DFT results

According to DFT (r2SCAN), Ca2PbHfO6 [P21/m] (partner: Ag(111)) has an adhesion work on the Ag(111) surface (r2SCAN meta-GGA) of 1.09 J/m².